According to PBEsol, Pd2AgCd [I4/mmm] has a resistivity of a square wire of width 8 nm at 300 K of 15.5 μΩ cm.